First-principles data

[DD-RSH-CAM] YAG (yttrium aluminium garnet), Cr(Y) center (remark: the carriers may be the host's own; a charge may not be stable; this method missed its lab check): highest thermodynamically stable charge state = 3 e
[r²SCAN+rVV10 with HSE06 band edges] 1T-HfS2 (P-3m1), Ag on Hf's site: highest thermodynamically stable charge state = 1 e
[DD-RSH-CAM] gallium aluminum antimonide (GaAlSb₂) (No. 115), Si(Ga) center, chemically ordered alloy (remark: this method missed its lab check): highest thermodynamically stable charge state = 1 e, lowest thermodynamically stable charge state = 0.00 e
[HSE06 hybrid DFT] Mg3CdTe4 (P-43m), Ag on Cd's site, an ordered alloy (remark: a further charge may be stable): highest thermodynamically stable charge state = 0.00 e, lowest thermodynamically stable charge state = -1 e